| formula | symmetry | functional | energy of mixing ΔE_mix (reference states: CdS and CdSe, both in space group F-43m) [meV per atom] |
|---|---|---|---|
| Cd4Se3S | P-43m | DFT (PBE) | 4.399 |
| Cd4SeS3 | P-43m | revPBE | 4.834 |